Calculated properties

Q: What does r²SCAN+SOC give for holes in the valence band of Mg2CdZn2S5 [I-4m2]?
A: The Seebeck coefficient at 900 K (doping 1e+18 per cm³) is 782 μV/K, the Seebeck coefficient at 900 K (doping 1e+19 per cm³) is 584 μV/K, the Seebeck coefficient at 900 K (doping 1e+20 per cm³) is 386 μV/K and the Seebeck coefficient at 900 K (doping 1e+21 per cm³) is 198 μV/K.

Q: What does HSE06+SOC give for holes in the valence band of InGeTaO6 [P-31c]?
A: The Seebeck coefficient at 900 K (doping 1e+18 per cm³) is 863 μV/K, the Seebeck coefficient at 900 K (doping 1e+19 per cm³) is 665 μV/K, the Seebeck coefficient at 900 K (doping 1e+20 per cm³) is 467 μV/K and the Seebeck coefficient at 900 K (doping 1e+21 per cm³) is 269 μV/K.

Task: estimate the HSE06+SOC result for negative charge carriers (e⁻) in weberite-type Na2Te2O7.
Answer: Seebeck coefficient at 900 K (doping 1e+18 per cm³) -534 μV/K, Seebeck coefficient at 900 K (doping 1e+19 per cm³) -338 μV/K and Seebeck coefficient at 900 K (doping 1e+20 per cm³) -156 μV/K

Task: estimate the HSE06+SOC result for negative charge carriers (e⁻) in Li2SnTeO6 [Pnn2].
Answer: Seebeck coefficient at 900 K (doping 1e+18 per cm³) -534 μV/K, Seebeck coefficient at 900 K (doping 1e+19 per cm³) -338 μV/K and Seebeck coefficient at 900 K (doping 1e+20 per cm³) -156 μV/K

Task: estimate the HSE06+SOC result for holes in monoclinic Li2ZrO3 [C2/c].
Answer: Seebeck coefficient at 900 K (doping 1e+18 per cm³) 871 μV/K, Seebeck coefficient at 900 K (doping 1e+19 per cm³) 673 μV/K, Seebeck coefficient at 900 K (doping 1e+20 per cm³) 475 μV/K and Seebeck coefficient at 900 K (doping 1e+21 per cm³) 282 μV/K

Task: estimate the HSE06+SOC result for holes in the valence band of Cu2CdSiTeS3 [Cm].
Answer: Seebeck coefficient at 900 K (doping 1e+18 per cm³) 733 μV/K, Seebeck coefficient at 900 K (doping 1e+19 per cm³) 535 μV/K, Seebeck coefficient at 900 K (doping 1e+20 per cm³) 338 μV/K and Seebeck coefficient at 900 K (doping 1e+21 per cm³) 153 μV/K

Task: estimate the r²SCAN+SOC result for negative charge carriers (e⁻) in orthorhombic perovskite NaTaO3 [Pnma].
Answer: Seebeck coefficient at 900 K (doping 1e+18 per cm³) -718 μV/K, Seebeck coefficient at 900 K (doping 1e+19 per cm³) -520 μV/K, Seebeck coefficient at 900 K (doping 1e+20 per cm³) -326 μV/K and Seebeck coefficient at 900 K (doping 1e+21 per cm³) -148 μV/K

Task: estimate the r²SCAN+SOC result for electrons in Ga3AsSe3 [Cm] (remark: The undoped crystal's own electrons and holes change the coefficient by 10 μV/K or more up to 10¹⁸ per cm³ at 900 K, and the second set's often at heavier doping and lower temperature too. Those values hang on the gap, and on giving electrons and holes the same relaxation time. r2SCAN usually makes a gap too narrow. HSE06 gives these bands a gap of 1.31 eV).
Answer: Seebeck coefficient at 900 K (doping 1e+18 per cm³) -408 μV/K, Seebeck coefficient at 900 K (doping 1e+19 per cm³) -258 μV/K and Seebeck coefficient at 900 K (doping 1e+20 per cm³) -155 μV/K